DFT results

## CaGe2F6 in C2/c
r²SCAN results
ε_inf: 2.18
ε_ion: 3.08
index of refraction: 1.48
birefringence Δn: 0.071
below-gap reflectance: 0.037
electronic polarizability αe: 12.1 Å³ per formula unit